DFT results

amorphous Ga2O3, O atom (bonded to 3 Ga; 2.56 Å from the defect) at an O vacancy (charge 0; the missing O was bonded to 3 Ga; nearest metals Ga at 1.5 Å, Ga at 1.7 Å, Ga at 2.0 Å, Ga at 2.8 Å and Ga at 3.1 Å) by r²SCAN (remark: not checked against measurements; a learned potential made the glass; with the core hole its sign may differ) → initial-state O 1s core-level binding energy shift relative to the O average in the defect-free film 0.28 eV, O 1s binding energy shift without final-state effects, relative to the same atom in the absence of the defect 0.19 eV
amorphous multicomponent oxide with In, Ga and Zn cations in a mole ratio of 1:3:2, O atom (neighbours Ga at 1.81 Å (which has 4 O), In at 2.11 Å (5 O), In at 2.24 Å (6 O)), defect-free quenched configuration #4 by r²SCAN (remark: not checked against measurements; a learned potential made the glass) → initial-state O 1s core-level binding energy shift relative to the O average in the defect-free film -0.42 eV
non-crystalline InGaZnO4 formed by cooling at 3 kelvin per picosecond, O atom (bonded to 1 In, 1 Ga and 1 Zn; 2.91 Å from the defect) at an O vacancy (charge +2; the missing O was bonded to 1 In, 1 Ga and 2 Zn; nearest metals Zn at 2.1 Å, Zn at 2.3 Å, In at 2.5 Å, Zn at 3.0 Å and Ga at 3.1 Å) by r²SCAN (remark: not checked against measurements; a learned potential made the glass; includes a lasting rearrangement of the glass; without the cell's charged background, about 0.2 eV higher per unit of positive charge; with the core hole its sign may differ) → initial-state O 1s core-level binding energy shift relative to the O average in the defect-free film 0.34 eV, O 1s binding energy shift without final-state effects, relative to the same atom in the absence of the defect 0.01 eV
a-Ga-Zn-O (cation ratio Ga:Zn = 1:1), O atom (bonded to 2 Ga and 1 Zn; 2.76 Å from the defect) at interstitial H (charge -1; as H on metal; nearest metals Zn at 1.7 Å, Zn at 1.9 Å, Ga at 2.4 Å, Ga at 3.2 Å and Zn at 3.3 Å) by r²SCAN (remark: not checked against measurements; a learned potential made the glass; usually not the lowest form at this charge; without the cell's charged background, about 0.2 eV higher per unit of positive charge; with the core hole its sign may differ) → initial-state O 1s core-level binding energy shift relative to the O average in the defect-free film -0.46 eV, O 1s binding energy shift without final-state effects, relative to the same atom in the absence of the defect -0.06 eV
amorphous multicomponent oxide with In, Ga and Zn cations in a mole ratio of 3:1:2, O atom (bonded to 1 In, 1 Ga and 1 Zn; 3.05 Å from the defect) at an O vacancy (charge 0; the missing O was bonded to 1 In and 3 Zn; nearest metals In at 1.7 Å, Zn at 2.0 Å, Zn at 2.3 Å, Zn at 2.5 Å and Zn at 3.4 Å) by r²SCAN (remark: not checked against measurements; a learned potential made the glass; it may ionize in a larger cell; with the core hole its sign may differ) → initial-state O 1s core-level binding energy shift relative to the O average in the defect-free film 0.18 eV, O 1s binding energy shift without final-state effects, relative to the same atom in the absence of the defect 0.26 eV
amorphous In-Ga-Zn oxide (In:Ga:Zn = 3:1:1), O atom (bonded to 4 In; 2.57 Å from the defect) at an O vacancy (charge +2; the missing O was bonded to 4 In; nearest metals In at 2.3 Å, In at 2.4 Å, In at 2.5 Å, In at 2.6 Å and In at 3.6 Å) by r²SCAN (remark: not checked against measurements; a learned potential made the glass; without the cell's charged background, about 0.2 eV higher per unit of positive charge; with the core hole its sign may differ) → initial-state O 1s core-level binding energy shift relative to the O average in the defect-free film 0.42 eV, O 1s binding energy shift without final-state effects, relative to the same atom in the absence of the defect 0.55 eV
amorphous multicomponent oxide with In, Ga and Zn cations in a mole ratio of 1:2:1, O atom (bonded to 1 In and 2 Ga; 3.08 Å from the defect) at an O vacancy holding two H (charge 0; as two H on metals; the missing O was bonded to 1 In, 2 Ga and 1 Zn; nearest metals Zn at 1.9 Å, Ga at 2.0 Å, In at 2.2 Å, Ga at 3.0 Å and Ga at 3.2 Å) by r²SCAN (remark: not checked against measurements; a learned potential made the glass; includes a lasting rearrangement of the glass; with the core hole its sign may differ) → initial-state O 1s core-level binding energy shift relative to the O average in the defect-free film 0.45 eV, O 1s binding energy shift without final-state effects, relative to the same atom in the absence of the defect 0.12 eV
amorphous multicomponent oxide with In, Ga and Zn cations in a mole ratio of 5:1:3, O atom (bonded to 4 In; 3.02 Å from the defect) at an O vacancy (charge +2; the missing O was bonded to 2 In and 1 Zn; nearest metals Zn at 2.2 Å, In at 2.3 Å, In at 2.7 Å, Zn at 3.2 Å and In at 3.3 Å) by r²SCAN (remark: not checked against measurements; a learned potential made the glass; without the cell's charged background, about 0.2 eV higher per unit of positive charge; with the core hole its sign may differ) → initial-state O 1s core-level binding energy shift relative to the O average in the defect-free film 0.67 eV, O 1s binding energy shift without final-state effects, relative to the same atom in the absence of the defect 0.14 eV
amorphous multicomponent oxide with In, Ga and Zn cations in a mole ratio of 4:2:3, O atom (bonded to 3 In and 1 Ga; 3.19 Å from the defect) at an O vacancy (charge 0; the missing O was bonded to 3 In; nearest metals In at 1.6 Å, In at 2.0 Å, In at 2.2 Å, Ga at 3.0 Å and Zn at 3.2 Å) by r²SCAN (remark: not checked against measurements; a learned potential made the glass; with the core hole its sign may differ) → initial-state O 1s core-level binding energy shift relative to the O average in the defect-free film 0.20 eV, O 1s binding energy shift without final-state effects, relative to the same atom in the absence of the defect -0.16 eV
a-In-Zn-O (cation ratio In:Zn = 1:3), O atom (bonded to 3 In and 1 Zn; to 3 In and 2 Zn without the defect; 2.68 Å from the defect) at an O vacancy holding two H (charge +2; as one H on metal and a hydroxyl; the missing O was bonded to 3 In and 1 Zn; nearest metals Zn at 2.1 Å, In at 2.1 Å, In at 2.2 Å, In at 2.7 Å and Zn at 2.8 Å) by r²SCAN (remark: not checked against measurements; a learned potential made the glass; without the cell's charged background, about 0.2 eV higher per unit of positive charge; with the core hole its sign may differ) → initial-state O 1s core-level binding energy shift relative to the O average in the defect-free film -0.01 eV, O 1s binding energy shift without final-state effects, relative to the same atom in the absence of the defect 0.04 eV
amorphous multicomponent oxide with In, Ga and Zn cations in a mole ratio of 1:1:2, O atom (bonded to 1 In and 3 Zn; 3.29 Å from the defect) at an O vacancy holding one H (charge -1; as H on metal; the missing O was bonded to 1 Ga and 2 Zn; nearest metals Ga at 1.8 Å, Zn at 2.0 Å, Zn at 2.6 Å, Zn at 3.2 Å and Zn at 3.7 Å) by r²SCAN (remark: not checked against measurements; a learned potential made the glass; it may ionize in a larger cell; metals trap two of the electrons, and in HSE06 such forms are almost never as stable as charge +1; includes a lasting rearrangement of the glass; without the cell's charged background, about 0.2 eV higher per unit of positive charge; with the core hole its sign may differ) → initial-state O 1s core-level binding energy shift relative to the O average in the defect-free film 0.24 eV, O 1s binding energy shift without final-state effects, relative to the same atom in the absence of the defect 0.36 eV
amorphous multicomponent oxide with In, Ga and Zn cations in a mole ratio of 1:3:6, O atom (bonded to 1 In, 1 Ga and 1 Zn; 2.43 Å from the defect) at interstitial H (charge -1; as H on metal; nearest metals Zn at 1.6 Å, Zn at 1.7 Å, Ga at 2.3 Å, Zn at 2.9 Å and Zn at 3.0 Å) by r²SCAN (remark: not checked against measurements; a learned potential made the glass; usually not the lowest form at this charge; without the cell's charged background, about 0.2 eV higher per unit of positive charge; with the core hole its sign may differ) → initial-state O 1s core-level binding energy shift relative to the O average in the defect-free film -0.35 eV, O 1s binding energy shift without final-state effects, relative to the same atom in the absence of the defect 0.10 eV
amorphous multicomponent oxide with In, Ga and Zn cations in a mole ratio of 2:1:2, O atom (bonded to 3 Ga; to 2 In and 2 Ga without the defect; 2.94 Å from the defect) at interstitial H (charge +1; as a hydroxyl; nearest metals Ga at 2.3 Å, Ga at 2.5 Å, Zn at 2.7 Å, Ga at 3.3 Å and In at 3.3 Å) by r²SCAN (remark: not checked against measurements; a learned potential made the glass; includes a lasting rearrangement of the glass; without the cell's charged background, about 0.2 eV higher per unit of positive charge; with the core hole its sign may differ) → initial-state O 1s core-level binding energy shift relative to the O average in the defect-free film -0.37 eV, O 1s binding energy shift without final-state effects, relative to the same atom in the absence of the defect -0.13 eV
amorphous In-Ga-Zn oxide (In:Ga:Zn = 3:2:1), O atom (bonded to 3 In; 3.08 Å from the defect) at interstitial H (charge +1; as a hydroxyl; nearest metals In at 2.6 Å, Ga at 2.6 Å, In at 2.8 Å, In at 3.1 Å and In at 3.1 Å) by r²SCAN (remark: not checked against measurements; a learned potential made the glass; includes a lasting rearrangement of the glass; without the cell's charged background, about 0.2 eV higher per unit of positive charge; with the core hole its sign may differ) → initial-state O 1s core-level binding energy shift relative to the O average in the defect-free film -0.42 eV, O 1s binding energy shift without final-state effects, relative to the same atom in the absence of the defect 0.05 eV
amorphous multicomponent oxide with In, Ga and Zn cations in a mole ratio of 4:1:1, O atom (bonded to 3 In; to 3 In and 1 Ga without the defect; 2.91 Å from the defect) at an O vacancy (charge +2; the missing O was bonded to 3 In and 1 Zn; nearest metals In at 2.3 Å, In at 2.4 Å, In at 2.4 Å, Zn at 2.7 Å and Ga at 3.6 Å) by r²SCAN (remark: not checked against measurements; a learned potential made the glass; includes a lasting rearrangement of the glass; without the cell's charged background, about 0.2 eV higher per unit of positive charge; with the core hole its sign may differ) → initial-state O 1s core-level binding energy shift relative to the O average in the defect-free film -0.22 eV, O 1s binding energy shift without final-state effects, relative to the same atom in the absence of the defect -0.52 eV
amorphous multicomponent oxide with In, Ga and Zn cations in a mole ratio of 2:1:1, O atom (bonded to 1 In and 2 Ga; 2.59 Å from the defect) at interstitial H (charge -1; as H on metal; nearest metals Ga at 1.6 Å, In at 2.1 Å, Ga at 2.9 Å, Ga at 3.3 Å and Ga at 3.7 Å) by r²SCAN (remark: not checked against measurements; a learned potential made the glass; usually not the lowest form at this charge; includes a lasting rearrangement of the glass; without the cell's charged background, about 0.2 eV higher per unit of positive charge; with the core hole its sign may differ) → initial-state O 1s core-level binding energy shift relative to the O average in the defect-free film -0.16 eV, O 1s binding energy shift without final-state effects, relative to the same atom in the absence of the defect -0.06 eV
amorphous multicomponent oxide with In, Ga and Zn cations in a mole ratio of 2:2:1, O atom (bonded to 2 In and 2 Zn; 3.57 Å from the defect) at interstitial H (charge +1; as a hydroxyl; nearest metals In at 2.5 Å, In at 2.7 Å, In at 2.7 Å, In at 2.7 Å and Zn at 2.7 Å) by r²SCAN (remark: not checked against measurements; a learned potential made the glass; includes a lasting rearrangement of the glass; without the cell's charged background, about 0.2 eV higher per unit of positive charge; with the core hole its sign may differ) → initial-state O 1s core-level binding energy shift relative to the O average in the defect-free film -0.18 eV, O 1s binding energy shift without final-state effects, relative to the same atom in the absence of the defect 0.00 eV
amorphous multicomponent oxide with In, Ga and Zn cations in a mole ratio of 10:1:1, O atom (bonded to 2 In and 2 Ga; to 1 In and 2 Ga without the defect; 3.89 Å from the defect) at interstitial H (charge -1; as a hydroxyl; nearest metals In at 2.6 Å, Ga at 2.6 Å, Ga at 2.8 Å, In at 2.8 Å and In at 3.1 Å) by r²SCAN (remark: not checked against measurements; a learned potential made the glass; it may ionize in a larger cell; metals trap two of the electrons, and in HSE06 such forms are almost never as stable as charge +1; includes a lasting rearrangement of the glass; without the cell's charged background, about 0.2 eV higher per unit of positive charge; with the core hole its sign may differ) → initial-state O 1s core-level binding energy shift relative to the O average in the defect-free film 0.25 eV, O 1s binding energy shift without final-state effects, relative to the same atom in the absence of the defect 0.25 eV
amorphous In-Ga-Zn oxide (In:Ga:Zn = 5:1:6), O atom (bonded to 1 In, 1 Ga and 1 Zn; 3.90 Å from the defect) at interstitial H (charge +1; as a hydroxyl; nearest metals Zn at 2.4 Å, Zn at 2.4 Å, In at 2.5 Å, Zn at 2.8 Å and In at 2.9 Å) by r²SCAN (remark: not checked against measurements; a learned potential made the glass; without the cell's charged background, about 0.2 eV higher per unit of positive charge; with the core hole its sign may differ) → initial-state O 1s core-level binding energy shift relative to the O average in the defect-free film 0.50 eV, O 1s binding energy shift without final-state effects, relative to the same atom in the absence of the defect 0.06 eV